Q: What does PET-OMAD-S+D3(BJ) (machine-learned potential) give for tetragonal Cs2NbSeCl5 [I4mm]?
A: The wavenumber of the lowest-lying optical phonon at the Brillouin zone centre (negative if imaginary) is 51.54 cm-1.

Q: What does r2SCAN give for a sheet of BiSbSe3 (remark: doubtful)?
A: The valence band maximum below the vacuum level is 5.85 eV.